Formula; Case; Theory; Remark; Result
a-Al2O3 with a surface OH coverage of 7.2 per nm²; dichlorobis(cyclopentadienyl)hafnium adsorbed, lateral cell area 1.11 nm², under 10 Pa of gas; transition-state theory on r²SCAN+rVV10; "not checked against measurements; one patch of a glass that a learned potential made; the slab has a lower form"; log10 of the equilibrium fractional coverage of the molecular (non-dissociated) precursor state at 250 °C, ignoring its reactions -2.1
polar orthorhombic ZrO2 (space group 29) with cation-site Y at 6.25% and compensating O vacancies on 1.56% of the O sublattice; (001) film, +2% biaxial strain, one Zr30Y2O63 SQS, lowest-barrier unconstrained switching path found, 32 f.u.; DFT-LDA; "not checked against measurements; the path passes a structure below both polar states"; polarisation switching barrier 15.8 meV per formula unit
elementary step CH3CH(CH3)OH* + * → CH3CH(CH2)OH* + H* on Mo(110); -; RPBE//rev-vdW-DF2; -; "forward barrier Ea,fwd, referenced to the adsorbed reactant 0.97 eV; ETS − E(gas-phase reactant) 0.84 eV"
the reaction CH2NCH* + O* → CH2NC* + OH* on Cu(111); -; rev-vdW-DF2; not checked against measurements; energy of reaction with all species adsorbed separately -0.50 eV